Calculated properties

ZnO, nitrogen–sodium complex (NO–NaZn), charge +2, spin 1, about C1 symmetry, nucleus: Na with 3 O at 2.13 to 2.21 Å and 1 N at 2.77 Å, part of the defect, 2.77 Å from the atom with the most spin; PBEsol on HSE06 geometries (remark: the isotropic part lacks core polarization); isotropic ²³Na hyperfine coupling a: 6.15 MHz; axial ²³Na hyperfine coupling b (A∥ = a + 2b): 1.34 MHz
α-quartz SiO2 (P3221), Sn on Si's site next to interstitial Na, charge 0, spin 1/2, about C1 symmetry, nucleus: Na with 6 O at 2.19 to 2.42 Å, part of the defect, 2.89 Å from the atom with the most spin; PBEsol on HSE06 geometries (remark: the isotropic part lacks core polarization); isotropic ²³Na hyperfine coupling a: 2.28 MHz; axial ²³Na hyperfine coupling b (A∥ = a + 2b): 0.36 MHz